First-principles data

| Formula | Symmetry | Case | Theory | Remark | Specific surface energy [J/m2] | measured |
|---|---|---|---|---|---|---|
| tetragonal Cs2HgF4 (0 0 1) | I4/mmm | 21.4 Å thick film | r2SCAN-L | doubtful: it includes the strain energy of another functional's geometry | 0.16 | - |
| orthorhombic AuCu4 (0 1 0) | Immm | 5.3 Å thick film | DFT (PBEsol) | - | 1.66 | Cu0.8Au0.2 (alloy): mean surface energy = 1.16 J/m² (1123 K) |
| orthorhombic Pd2Ge3 (0 0 1) | Pnma | 9.5 Å thick film | optPBE-vdW | doubtful: it includes the strain energy of another functional's geometry | 1.14 | - |
| SrZn2Al5 | Immm | (010) surface, 11.0 Å film | DFT (PBEsol) | - | 0.93 | - |
| tetragonal CdSiN2 (1 1 0) | I-42d | 6.7 Å thick film | PET-OMAD-S (machine-learned potential) | - | 1.89 | - |
| tetragonal SrZrPd2 (1 1 0) | P4/mmm | 7.2 Å thick film | r2SCAN meta-GGA | - | 0.90 | - |
| cubic NbW2Mo (1 1 0) | Fm-3m | 9.0 Å thick film | MACE-MPA-0 (machine-learned potential) | - | 2.98 | - |
| MgS | P42/mnm | (001) surface, 10.2 Å film | DFT (PBEsol) | - | 0.67 | - |
| Sc2C | P-3m1 | (11-20) surface, 9.9 Å film | HSE06 hybrid DFT | doubtful: it includes the strain energy of another functional's geometry | 1.68 | - |
| monoclinic ZrSi2O6 (0 0 1) | C2/c | 5.1 Å thick film | rigid-ion Morse (force field) | - | 2.13 | - |
| monoclinic ordered In0.5Al0.5Se (1 0 0) | C2/c | 12.0 Å thick film | MACE-MPA-0 (machine-learned potential) | - | 0.09 | - |
| monoclinic SrInClBr2 (0 1 0) | P2_1/m | 9.4 Å thick film | r2SCAN+SOC | - | 0.21 | - |